Compound & Symmetry & Method & Result & expt. \\
\hline
potassium lead telluride (K$_{4}$PbTe$_{3}$) & I4/mcm & DFT-r2SCAN & ρ$_{calc}$ 4.212 g/cc; ⟨d$_{NN}$⟩ 3.285 Å; a-axis lattice constant 9.328 Å; length of lattice vector c 13.53 Å; average of the 9 shortest interatomic distances from the K site 3.712 Å & - \\
Hf$_{3}$VCN$_{3}$ & Amm2 & DFT-PBE & ρ$_{calc}$ 11.81 g/cc; ⟨d$_{NN}$⟩ 2.211 Å; a-axis lattice constant 3.169 Å; b lattice parameter 8.990 Å; length of lattice vector c 6.319 Å; average of the 6 shortest interatomic distances from the Hf site 2.248 Å & - \\
cadmium lead silicide (CdPbSi) & P6$_{3}$/mmc & DFT-r2SCAN & ρ$_{calc}$ 8.138 g/cc; ⟨d$_{NN}$⟩ 2.963 Å; a-axis lattice constant 5.258 Å; length of lattice vector c 5.926 Å; average of the 14 shortest interatomic distances from the Cd site 3.319 Å & - \\
Li$_{3}$PO$_{4}$ & I4/mmm & DFT-PBEsol & ρ$_{calc}$ 3.179 g/cc; ⟨d$_{NN}$⟩ 1.799 Å; a-axis lattice constant 3.812 Å; length of lattice vector c 8.324 Å; average of the 6 shortest interatomic distances from the P site 1.797 Å & Li3PO4 (lithiophosphate, Pmn21): density = 2.478 g/cm³ \\
Zr$_{3}$Si$_{3}$N$_{8}$ & R3 & DFT-PBEsol & ρ$_{calc}$ 4.781 g/cc; ⟨d$_{NN}$⟩ 1.810 Å; a-axis lattice constant 9.186 Å; length of lattice vector c 6.701 Å; average of the 4 shortest interatomic distances from the Zr site 2.103 Å & - \\
ScIn2BN4 & Pm & DFT-PBE & ρ$_{calc}$ 5.432 g/cc; ⟨d$_{NN}$⟩ 1.863 Å; a-axis lattice constant 5.250 Å; b lattice parameter 3.410 Å; length of lattice vector c 5.832 Å; interaxial angle β in the conventional cell 91.47 deg & - \\
ScSbTe$_{3}$ & P3m1 & r2SCAN+D3(BJ) & ρ$_{calc}$ 5.154 g/cc; ⟨d$_{NN}$⟩ 2.840 Å; a-axis lattice constant 4.339 Å; length of lattice vector c 10.86 Å; average of the 6 shortest interatomic distances from the Sb site 3.063 Å & - \\
Mg$_{2}$C$_{2}$O$_{3}$Te$_{3}$ & C2 & DFT-PBE & ρ$_{calc}$ 3.439 g/cc; ⟨d$_{NN}$⟩ 1.691 Å; a-axis lattice constant 8.891 Å; b lattice parameter 8.575 Å; length of lattice vector c 6.381 Å; interaxial angle β in the conventional cell 91.83 deg & - \\